Simulation summary

Crystal; Space group; System; Functional; Remark; Formation energy [eV per atom]; expt.
Sn3Ge3N8; R-3m, rhombohedral; -; DFT-PBEsol; doubtful: it includes the strain energy of another functional's geometry; -0.02; -
MgHgSeTe; R3m, rhombohedral; -; SevenNet-0 (machine-learned potential); -; -0.59; -
Pt3Zn3Sn2; R3m; -; PET-OMAD-S (machine-learned potential); -; -0.20; -
SrCaNb2O6; P4/mmm; -; DFT-PBEsol; doubtful: it includes the strain energy of another functional's geometry; -2.98; -
CaI2; -; sheet; DFT (r2SCAN); doubtful: it includes the strain energy of another functional's geometry; -2.02; -
NaLiMn2O4; Imma, orthorhombic; -; PBE+U; -; -1.94; -
PbSc2B2O7; R32, rhombohedral; -; DFT-PBE; -; -2.63; -
Pb2HfTiO6; Pmm2, orthorhombic; -; MS2; doubtful: it includes the strain energy of another functional's geometry; -2.55; -
YScBN3; Imm2; -; rSCAN; doubtful: it includes the strain energy of another functional's geometry; -0.98; -
Ni3BP; Cmcm, orthorhombic; -; DFT-PBE; -; -0.19; -
Si5C3Ge2; I-4m2, tetragonal; -; DFT (r2SCAN); doubtful: it includes the strain energy of another functional's geometry; 0.21; -
Cd5Hg5S2Se8; Cm, monoclinic; -; DFT-PBE; -; -0.40; -
Mg2ZrTiO6; P4/mmm, tetragonal; -; AM05; doubtful: it includes the strain energy of another functional's geometry; -2.58; -
tin dioxide; Imma, orthorhombic; -; PBE+D3; doubtful: it includes the strain energy of another functional's geometry; -1.33; SnO2 (tetragonal, P42/mnm): formation enthalpy -577.63 kJ/mol (298 K)
BaSrTiPbO6; Pmm2, orthorhombic; -; DFT (r2SCAN); -; -2.64; -
Ru2IrAg; C2/m, monoclinic; -; DFT-PBE; doubtful: it includes the strain energy of another functional's geometry; 0.41; -
HgZnO2; P3m1, trigonal; -; MACE-MPA-0 (machine-learned potential); -; -0.88; -
CoFe; C2/m, monoclinic; -; DFT (r2SCAN); doubtful: it includes the strain energy of another functional's geometry; -0.16; -
In2Ga2S3Se; P3m1, trigonal; -; PET-MAD-S 1.6+D3(BJ) (machine-learned potential); -; -0.74; -
ScIn2BN4; P3m1; -; PET-MAD-S 1.6 (machine-learned potential); -; -0.38; -
RuIr2TaO8; Cmm2; -; LAK; doubtful: it includes the strain energy of another functional's geometry; -1.69; -
Zr2GeSiO8; Cmm2; -; DFT-PBE; -; -2.64; -
MgZnGa4O8; F-43m, cubic; -; BLYP; doubtful: it includes the strain energy of another functional's geometry; -2.04; -
beta-tin nitride; P63/m, hexagonal; -; DFT (LDA); doubtful; 0.02; -